formula & symmetry & method & remark & theoretical band gap (including any spin-orbit correction) minus the self-trapped hole level depth [eV] \\
\hline
orthorhombic Rb₂HfO₃ & Cmcm & derived from HSE06, and from the study of self-trapping (r²SCAN, with the carrier's self-interaction removed), with any spin-orbit correction & - & 2.69 \\
monoclinic CaSn₃F₁₂ & P2₁ & derived from HSE06, and from the study of self-trapping (r²SCAN, with the carrier's self-interaction removed), with any spin-orbit correction & - & 1.79 \\
tetragonal KNaS₄ & I4̄2d & derived from HSE06, and from the study of self-trapping (r²SCAN+rVV10, with the carrier's self-interaction removed), with any spin-orbit correction & - & 1.91 \\
SrSn3F12 & P21 & derived from HSE06, and from the study of self-trapping (r²SCAN, with the carrier's self-interaction removed), with any spin-orbit correction & - & 1.86 \\
orthorhombic sodium germanate (Na₂GeO₃) & Cmc2₁ & derived from HSE06, and from the study of self-trapping (r²SCAN+rVV10, with the carrier's self-interaction removed), with any spin-orbit correction & - & 3.04 \\
trigonal Ba₅Al₁₂SnO₂₄ & P3 & derived from HSE06, and from the study of self-trapping (r²SCAN, with the carrier's self-interaction removed), with any spin-orbit correction & - & 3.17 \\
orthorhombic K₄Na₂(O₂)₃ & Pbca & derived from HSE06+D3, and from the study of self-trapping (r²SCAN, with the carrier's self-interaction removed), with any spin-orbit correction & - & 1.74 \\
rhombohedral Te₄O₉ & R3̄ & derived from HSE06, and from the study of self-trapping (r²SCAN+rVV10, with the carrier's self-interaction removed), with any spin-orbit correction & - & 2.47 \\
tetragonal Na₂TeO₂F₄ & P4₂/mnm & derived from HSE06, and from the study of self-trapping (r²SCAN+rVV10, with the carrier's self-interaction removed), with any spin-orbit correction & - & 1.83 \\
RbTeOF5 & P1 & derived from HSE06, and from the study of self-trapping (r²SCAN, with the carrier's self-interaction removed), with any spin-orbit correction & - & 1.91 \\
Ba3Ta2O8 & R-3m & derived from HSE06, and from the study of self-trapping (r²SCAN, with the carrier's self-interaction removed), with any spin-orbit correction & - & 3.07 \\
Rb13K4CuC18O18N18 & C2 & derived from HSE06, and from the study of self-trapping (r²SCAN, with the carrier's self-interaction removed), with any spin-orbit correction & - & 1.59 \\
trigonal NaMgAlH₆ & P321 & derived from HSE06, and from the study of self-trapping (r²SCAN, with the carrier's self-interaction removed), with any spin-orbit correction & - & 1.24 \\
monoclinic K₄CuCl₅ & P2/c & derived from HSE06, and from the study of self-trapping (r²SCAN, with the carrier's self-interaction removed), with any spin-orbit correction & - & 2.54 \\
monoclinic sodium zinc orthosilicate (Na₂ZnSiO₄) & Pc & derived from HSE06, and from the study of self-trapping (r²SCAN, with the carrier's self-interaction removed), with any spin-orbit correction & - & 3.36 \\
orthorhombic copper(I) sulfate (Cu₂SO₄) & Fddd & derived from HSE06, and from the study of self-trapping (r²SCAN, with the carrier's self-interaction removed), with any spin-orbit correction & - & 2.61 \\
monoclinic RbNaGe₂O₅ & P2₁/c & derived from HSE06, and from the study of self-trapping (r²SCAN, with the carrier's self-interaction removed), with any spin-orbit correction & - & 2.33 \\
triclinic Mg₁₁Ga₁₈S₃₆ & P1 & derived from HSE06, and from the study of self-trapping (r²SCAN, with the carrier's self-interaction removed), with any spin-orbit correction & - & 1.48 \\
orthorhombic Mg₂CdTeSe₂ & Cmc2₁ & derived from HSE06, and from the study of self-trapping (r²SCAN+rVV10, with the carrier's self-interaction removed), with any spin-orbit correction & - & 1.88 \\
triclinic HfSn₃F₁₂ & P1̄ & derived from HSE06, and from the study of self-trapping (r²SCAN, with the carrier's self-interaction removed), with any spin-orbit correction & - & 1.77 \\
orthorhombic Rb₃Mg₃CH₃Br₈ & Ama2 & derived from HSE06, and from the study of self-trapping (r²SCAN+rVV10, with the carrier's self-interaction removed), with any spin-orbit correction & - & 2.03 \\
tetragonal Na₂Ca(O₂)₂ & I4̄2d & derived from HSE06, and from the study of self-trapping (r²SCAN, with the carrier's self-interaction removed), with any spin-orbit correction & - & 1.66 \\
α-magnesium hydride & P4₂/mnm & derived from HSE06, and from the study of self-trapping (r²SCAN, with the carrier's self-interaction removed), with any spin-orbit correction & - & 1.24 \\
monoclinic SnF₃ & C2/c & derived from HSE06, and from the study of self-trapping (r²SCAN, with the carrier's self-interaction removed), with any spin-orbit correction & - & 1.86 \\
monoclinic Ge₃F₈ & P2₁/c & derived from HSE06, and from the study of self-trapping (r²SCAN+rVV10, with the carrier's self-interaction removed), with any spin-orbit correction & - & 2.38 \\
triclinic LiCu₄Mg₅(SO₄)₅F₅ & P1̄ & derived from HSE06, and from the study of self-trapping (r²SCAN, with the carrier's self-interaction removed), with any spin-orbit correction & - & 1.50 \\
monoclinic YAgF₄ & Cm & derived from HSE06, and from the study of self-trapping (r²SCAN, with the carrier's self-interaction removed), with any spin-orbit correction & - & 1.38 \\
monoclinic (NH₄)₃MgZn₄In₂F₁₅ & C2 & derived from HSE06, and from the study of self-trapping (r²SCAN, with the carrier's self-interaction removed), with any spin-orbit correction & - & 1.76 \\
triclinic Ca₅YWO₅NF₆ & P1 & derived from HSE06, and from the study of self-trapping (r²SCAN+rVV10, with the carrier's self-interaction removed), with any spin-orbit correction & - & 2.37 \\
Dy15AsO24 & R3 & derived from HSE06, and from the study of self-trapping (r²SCAN, with the carrier's self-interaction removed), with any spin-orbit correction & 4f levels left out & 2.34 \\
rhombohedral K₂HF & R3̄m & derived from HSE06, and from the study of self-trapping (r²SCAN, with the carrier's self-interaction removed), with any spin-orbit correction & - & 0.31 \\
BaGe4O9 & P321 & derived from HSE06, and from the study of self-trapping (r²SCAN, with the carrier's self-interaction removed), with any spin-orbit correction & - & 2.86 \\